alpha-Al₂O₃, substitutional carbon on the aluminum site, charge +2, spin 1/2, about C1 symmetry, nucleus: C with 3 O at 1.29 to 1.30 Å, part of the defect, 2.85 Å from the atom with the most spin | r2SCAN on HSE06 geometries (remark: in a test radical the isotropic part was over 25% off the all-electron value) | carbon-13 contact hyperfine coupling: -0.07 MHz | ¹³C anisotropic hyperfine parameter b (A∥ = a + 2b): 0.70 MHz